CuNb2Sb3 in P-4m2, -0.75% uniaxial deformation along [001] by HSE06 -> calculated electronic band gap 0.0 eV
HfNb5C3N3 in P3m1 by MACE-MPA-0 (machine-learned potential) -> E_f -0.8 eV per atom